Compound; System; Theory; Remark; Result
180° domain wall on (110) in polar orthorhombic (Pca21) ZrO2; with the tetragonal pattern kept and the polar layers in register; r2SCAN meta-GGA; not checked against measurements; "γDW 265.9 mJ/m²; energy barrier for collective wall migration by one step (O remains in its cation tetrahedron) 34.8 mJ/m²; polarization change across the domain wall, O staying in its cation tetrahedron 103.1 μC/cm2"
the 180° domain wall on (010) in polar orthorhombic (Pca21) HfO2; with the tetragonal pattern kept and the polar layers in register, strained across the polar axis by -1.5% along a and 0% along b; r2SCAN+rVV10; not checked against measurements; "γDW 445.1 mJ/m²; energy barrier for collective wall migration by one step (O remains in its cation tetrahedron) 55.0 mJ/m²; critical field for rigid domain-wall motion at 0 K with oxygen remaining in its cation tetrahedron 3.6 MV/cm; polarization change across the domain wall, O staying in its cation tetrahedron 112.6 μC/cm2; expansion normal to the domain wall 8 pm"
the 180° domain wall on (010) in polar orthorhombic (Pca21) Hf0.5Zr0.5O2; with the tetragonal pattern kept and the polar layers shifted by half a cell, cations ordered in planes that alternate along b; DFT (PBEsol); not checked against measurements; "γDW 323.3 mJ/m²; energy barrier for collective wall migration by one step (O remains in its cation tetrahedron) 78.3 mJ/m²; polarization change across the domain wall, O staying in its cation tetrahedron 109.1 μC/cm2"
(31-40) 180° domain wall in wurtzite GaN; an IDB* with a kink every 3½ cells, whose step moves those kinks, at +4% biaxial strain across the polar axis; r2SCAN+rVV10; not checked against measurements; "γDW 296.7 mJ/m²; Peierls barrier of the domain wall per unit area 115.4 mJ/m²; critical field for barrierless motion of the entire domain wall at 0 K 21 MV/cm; polarization change across the domain wall 240.5 μC/cm2"
(31-40) 180° domain wall in wurtzite AlN; an IDB* with a kink every 3½ cells, whose step moves those kinks, at -3% biaxial strain across the polar axis; r2SCAN meta-GGA; not checked against measurements; "γDW 310.6 mJ/m²; Peierls barrier of the domain wall per unit area 200.8 mJ/m²; polarization change across the domain wall 298.6 μC/cm2"
(10-10) 180° domain wall in wurtzite ZnO; the zigzag inversion boundary IDB*, at +2% biaxial strain across the polar axis; DFT (PBEsol); not checked against measurements; "γDW 139.9 mJ/m²; Peierls barrier of the domain wall per unit area 171.5 mJ/m²; polarization change across the domain wall 153.9 μC/cm2"